Calculated properties

r²SCAN+rVV10 gives a shorted capacitor of polar (Pca21) Hf0.5Zr0.5O2 (001) between Si-ended CoSi2(001) electrodes (8 cation planes thick, ordered alloy, fluorite-type CoSi2 strained to fit the film, abrupt single-domain model, polarization counted from cubic fluorite, with 1/2 O removed for each outermost cation at its top interface, polarized toward the top interface, at the interface that the polarization points toward) (remark: not checked against measurements; the electrode is strained by up to 5.1%) an areal density of contacts from the film's Zr to the electrode's Si of 15.1 per nm², a shortest length of contacts from the film's Zr to the electrode's Si of 2.80 Å and a mean length of contacts from the film's Zr to the electrode's Si of 2.87 Å.